Calculated properties

| formula | case | method | remark | eQV_zz/h for the technetium-99 nucleus [MHz] |
|---|---|---|---|---|
| rutile germanium dioxide | substitutional Tc on the Ge site, charge +1, spin 1, about C2h symmetry, nucleus: Tc with 6 O at 1.91 to 1.94 Å, part of the defect and with the most spin | DD-PBE0 on HSE06 geometries | not checked against measurements; the ground state is unsure | 57.1 |
| wurtzite aluminum nitride | substitutional Tc on the Al site, charge -1, spin 5/2, about C3v symmetry, nucleus: Tc with 4 N at 2.14 to 2.15 Å, part of the defect and with the most spin | r2SCAN on HSE06 geometries | not checked against measurements | 0.60 |